* Cs2Se6Zr3 (Cm): r2SCAN+rVV10 plasma frequency anisotropy ω_p,mid/ω_p,min 11.5
* I6Ir2Na3Y4 (Pm): r2SCAN+rVV10 plasma frequency anisotropy ω_p,mid/ω_p,min 8.1
* SrLaNi3As3O (P4/nmm): DFT (PBEsol) plasma frequency anisotropy ω_p,mid/ω_p,min 11.4